Computed values

PBEsol run on MgHgSeTe [R3m], (11-20) surface, 4.4 Å film finished: calculated band gap = 1.8 eV
PBEsol run on orthorhombic Nb₆AsP₅ [Imm2, #44], (010) surface, thickness t = 5.0 Å finished: surface energy per unit area = 2.9 J m-2
revPBE+D3(BJ) run on monoclinic Al₂Ga₃InAs₆ [Pm, #6] (remark: doubtful: it includes the strain energy of another functional's geometry) finished: enthalpy of formation = -0.3 eV atom⁻¹
SevenNet-l3i5 (machine-learned potential) run on B2 ZnTi finished: mean atomic volume = 16 Å3/atom
PBEsol run on MnP-type WP [Pnma], (100) surface, 8.5 Å film finished: workfunction = 5.0 eV
HSE06@PBE run on MoSeTe [R3m], sheet, 3 layers (remark: doubtful) finished: VBM depth below vacuum = 3.7 eV
PBE run on Si2GeSn [P3m1], S substituting for Ge, 1 in 9 finished: density of states N(E) averaged over approximately E_F ± 0.4 eV = 0.151 states/eV per atom
MEAM (force field) run on MnCo2 [P-3m1] finished: mean atomic volume = 11 Å3/atom
PET-OMAD-S (machine-learned potential) run on tetragonal AuPt [P4/mmm, #123] finished: mean atomic volume = 16 Å3/atom
r²SCAN+rVV10 run on monoclinic InBi₂SbTe₃Se₃ [Cm, #8], free-standing 2D crystal, layer number N = 1 (remark: doubtful) finished: electron affinity (EA) = 4.6 eV
PBE run on orthorhombic ordered NiSi₀.₅Ge₀.₅ [Pmc2₁, #26], (010) surface, thickness t = 11.5 Å finished: surface energy per unit area = 1.9 J m-2
HSE06 run on trigonal Al₃AsSb₂ [P3m1, #156], (112̄0) surface, thickness t = 6.4 Å finished: VBM depth below vacuum = 5.5 eV
PBE run on orthorhombic CsI₃ [Pnma, #62], (001) surface, thickness t = 10.1 Å finished: VBM depth below vacuum = 5.9 eV
PBEsol run on Mg3P2 [P-3m1], (11-20) surface, 6.2 Å film finished: electron affinity (EA) = 4.0 eV
PBEsol run on alpha-quartz GeO2 [P3121], (0001) surface, 9.5 Å film finished: calculated E_g^dir = 3.442 eV [experimental value: bulk GeO2 (hexagonal, quartz type, P3121): band gap = 6.6 eV]
r²SCAN run on rhombohedral TaVC₂ [R3̄m, #166], neutral vanadium vacancy, 28-atom host supercell finished: density of states N(E) averaged over approximately E_F ± 0.4 eV = 0.357 states/eV per atom